Calculated properties

Compound  Symmetry  System  Method  Remark  Result  measured
K2PdS3  C2/m  -  HSE06 hybrid DFT  -  theoretical electronic band gap 1.4 eV  -
Al8Si  I4/mmm  -  GGA-PBEsol  -  E_form 0.0 eV atom⁻¹  -
CoGa  P2_13  -  r2SCAN meta-GGA  without LO-TO splitting  maximum zone-center phonon frequency (no LO-TO splitting) 287 cm-1  -
gallium sesquioxide  Pnma  -  GGA-PBEsol  -  average high-frequency dielectric constant 3.838; directionally averaged long-wavelength refractive index 1.959  Ga2O3 (C2/m): refractive index = 1.93; Ga2O3 (β, C2/m): electronic permittivity = 3.57
NbMo2Al9  Fmmm  -  vdW-DF2  -  density of states N(E) averaged over approximately EF ± 0.4 eV 0.427 states/eV per atom  -
Zr2VMoGa2  P-4m2  -  GGA-PBEsol  -  elastic stiffness constant C33 291.0 GPa; elastic stiffness constant C44 92.05 GPa; νH 0.325  -
B2ClBr5  Pm  -  r2SCAN meta-GGA  -  theoretical Eg (direct) 4.537 eV  -
GeSiN2O  Cm  +0.5% biaxial strain in the (001) plane  PBE0  -  theoretical electronic band gap 6.1 eV  -
KScPo2  P6_3/mmc  -  PBEsol+SOC  -  theoretical electronic band gap 0.0 eV  -
hafnium(IV) sulfide  Pnma  -  r2SCAN meta-GGA  -  theoretical electronic band gap 0.9 eV  HfS2 (P-3m1): band gap = 1.96 eV
InAl3SbAs3  P3m1  +3% biaxial strain in the (10-10) plane  GGA-PBEsol  -  strain energy 17.09 meV/atom; avg. in-plane stress (+ = tension) 3.368 GPa  -
MnAu2  I4/mmm  -  r²SCAN+rVV10  -  net magnetic moment μ 1.4 μB per atom  saturation moment per atom = 1.13 μB (tetragonal, in a saturating field, field-induced ferromagnetic state, fields up to 300 kOe, pulsed-field magnetization)